{"formula": "GaAs", "sg": "F-43m", "case": "zinc replacing gallium at the intrinsic stacking fault on the (111) plane, charge state -1", "xc": "PBEsol on r²SCAN geometries", "remark": "not checked against measurements", "dopant segregation energy at the site closest to the fault plane, taken from the side of the polar fault with the lower dopant energy, negative values meaning segregation is favored [eV]": 0.017, "dopant segregation energy at the most favorable site near the fault, taken from the side of the polar fault with the lower dopant energy, negative values meaning segregation is favored [eV]": 0.006}
{"formula": "MoSi2", "sg": "I4/mmm", "case": "As on Si's site at the stacking fault on (110), with a shift of 1/4[1-11]", "xc": "r²SCAN", "remark": "not checked against measurements", "segregation energy at the site closest to the fault plane (negative = bound) [eV]": 0.256, "segregation energy at the lowest-energy site near the fault (negative = bound) [eV]": 0.046}
{"formula": "Cu", "sg": "Fm-3m", "case": "substitutional Al on the Cu site at the maximum of the generalized stacking fault energy (GSFE) curve for 1/2[1-10] slip on the (110) plane", "xc": "r²SCAN", "remark": "not checked against measurements", "segregation energy at the site closest to the fault plane (negative = bound) [eV]": 0.022, "segregation energy at the lowest-energy site near the fault (negative = bound) [eV]": -0.090}
{"formula": "GaSb", "sg": "F-43m", "case": "Al on Ga's site at the intrinsic stacking fault on (111), charge 0", "xc": "HSE06 on r²SCAN geometries", "remark": "not checked against measurements", "segregation energy at the site closest to the fault plane (negative = bound) [eV]": -0.011}
{"formula": "RuAl", "sg": "Pm-3m", "case": "vacant Ru site at the (110) slip plane in the maximum-energy configuration along the [001] slip path", "xc": "r²SCAN", "remark": "not checked against measurements; the reference site may not be converged; this method probably overstates the magnetism; the straight path's top, though a path that relaxes sideways is lower", "segregation energy at the site closest to the fault plane (negative = bound) [eV]": -0.552}
{"formula": "Hf in place of one Si atom 1.5 Å below the Si-terminated IrSi(011) surface", "case": "axes b < a < c", "xc": "RPBE on rescaled rev-vdW-DF2 geometries", "remark": "the same calculation in rev-vdW-DF2 missed its lab check on pure metals; a whole plane shifted sideways, so it may depend on the slab's size; reference state: a whole plane shifted sideways, so it may depend on the slab's size", "segregation energy relative to the equivalent site 4.5 Å below the surface (negative if this site is favored) [eV]": 0.16}
{"formula": "SiC", "sg": "P63mc", "case": "interstitial Na at the (4,2) single Shockley stacking fault on the (0001) plane, 6H stacking, Zhdanov indices ordered towards the Si face, total charge +1 e", "xc": "HSE06 on r²SCAN geometries", "remark": "not checked against measurements", "energy of segregation from the guest's lower-energy side of the polar fault to its preferred site within or next to the fault (negative when bound) [eV]": 0.046}
{"formula": "Zr", "sg": "P63/mmc", "case": "substitutional Y solute on the Zr site at the (0001) deformation fault (I2)", "xc": "RPBE on r²SCAN geometries", "remark": "not checked against measurements", "segregation energy at the site closest to the fault plane (negative = bound) [eV]": 0.057, "segregation energy at the lowest-energy site near the fault (negative = bound) [eV]": 0.031}
{"formula": "Ge", "sg": "Fd-3m", "case": "S on Ge's site at the intrinsic stacking fault on (111), charge 0", "xc": "r²SCAN (VASP)", "remark": "not checked against measurements; the reference site may not be converged; a lower structure may be missing", "segregation energy at the site closest to the fault plane (negative = bound) [eV]": -0.278, "change in fault energy per 1% of sites, estimated for a dilute random solid solution [mJ/m²]": -14.3}
{"formula": "Cu in place of one Si atom 2.1 Å below the Sc-terminated ScSi(010) surface", "case": "axes c < a < b", "xc": "rev-vdW-DF2", "remark": "this method missed its lab check on pure metals; run without spin, though it may be magnetic; reference state: run without spin, though it may be magnetic", "segregation energy relative to the equivalent site 5.4 Å below the surface (negative if this site is favored) [eV]": -0.20}
{"formula": "O_Ni substitutional defect 0.7 Å beneath the Ni-terminated (100) surface of δ-Ni2Si", "case": "unit cell with b < a < c, O leaves the site during geometry optimization", "xc": "RPBE on rescaled rev-vdW-DF2 geometries", "remark": "the same calculation in rev-vdW-DF2 missed its lab check on pure metals", "segregation energy relative to the equivalent site 3.8 Å below the surface (negative if this site is favored) [eV]": -1.91}
{"formula": "single Ag-for-Co substitution 0.9 Å under the mixed Co–Si termination of CoSi(100)", "case": "Ag displaced from the lattice site after relaxation", "xc": "rev-vdW-DF2", "remark": "this method missed its lab check on pure metals", "segregation energy relative to the equivalent site 4.3 Å below the surface (negative if this site is favored) [eV]": -1.60}
{"formula": "GaN", "sg": "P63mc", "case": "interstitial H at the inversion domain boundary of the type IDB* on (10-10), charge +1", "xc": "PBEsol on r²SCAN geometries", "remark": "not checked against measurements", "segregation energy at the lowest-energy site in the fault (negative = bound) [eV]": -0.546}
{"formula": "Al3Sc", "sg": "Pm-3m", "case": "Cr on Sc's site at the superlattice intrinsic stacking fault on (111), with a shift of 1/3[-1-12]", "xc": "PBEsol on r²SCAN geometries", "remark": "not checked against measurements; the reference site may not be converged", "segregation energy at the site closest to the fault plane (negative = bound) [eV]": -0.173}
{"formula": "Si", "sg": "Fd-3m", "case": "O interstitial at the (111) intrinsic stacking fault, charge state 0", "xc": "HSE06 on r²SCAN geometries (VASP)", "remark": "not checked against measurements", "segregation energy at the lowest-energy site in the fault (negative = bound) [eV]": -0.010}
{"formula": "Mo", "sg": "Im-3m", "case": "Zr on Mo's site at the top of the slip by 1/2[11-1] on (112)", "xc": "r²SCAN", "remark": "not checked against measurements", "segregation energy at the site closest to the fault plane (negative = bound) [eV]": -0.353}